OH-covered a-SiO₂ with 4.1 OH nm⁻², reaction O-H* + SiH(NMe2)3 → O-SiH(NMe2)2* + HNMe2 (first ligand exchange), 1.45 nm² surface cell / r2SCAN+rVV10 (remark: one patch of a glass that a learned potential made) / Si-O internuclear distance across the new bond in the optimized product structure: 1.69 Å / H-O internuclear distance across the new bond in the optimized product structure: 0.97 Å
Si(110), with one H on each top Si atom, etch step (*Si)(*SiH)2SiCl + H2O(g) → (*Si)(*SiH)SiCl(OH) + *SiH2 (H2O breaking the Si-Si chain bond), 1.25 nm² cell / r2SCAN+rVV10 / Si–O distance of the newly created bond at the product geometry: 1.67 Å / Si–H distance of the newly created bond at the product geometry: 1.52 Å